First-principles data

C1 Nb1 (Immm) / LAK / density of states within about 0.4 eV of the Fermi energy: 0.351 states/eV per atom